{"formula": "ruthenium aluminide", "sg": "Pm-3m, No. 221", "case": "nickel diffusing by the vacancy mechanism, on Al's site, paired with a vacancy of Al", "xc": "optB86b-vdW on r2SCAN geometries", "remark": "not checked against measurements; a lower, disordered structure isn't counted; the vacancy wasn't relaxed in its final electronic state", "solute–vacancy binding energy (positive = attractive) [eV]": 0.16}
{"formula": "NiAl", "sg": "Pm-3m", "case": "Co migration by the vacancy mechanism, on Al's site, paired with a vacancy of Al", "xc": "optB86b-vdW on r2SCAN geometries", "remark": "not checked against measurements", "solute–vacancy binding energy (positive = attractive) [eV]": 0.10}
{"formula": "CuAl2", "sg": "I4/mcm", "case": "Ru migration by the vacancy mechanism, on Al's site, paired with a vacancy of Al", "xc": "PBEsol on r2SCAN geometries", "remark": "not checked against measurements; a lower resting form in this method isn't counted", "solute–vacancy binding energy (positive = attractive) [eV]": 0.17}
{"formula": "nickel monosilicide", "sg": "Pnma, No. 62", "case": "indium diffusing by the vacancy mechanism, on Si's site, paired with a vacancy of Si, axes b < a < c", "xc": "optB86b-vdW on r2SCAN geometries", "remark": "not checked against measurements", "solute–vacancy binding energy (positive = attractive) [eV]": 0.17}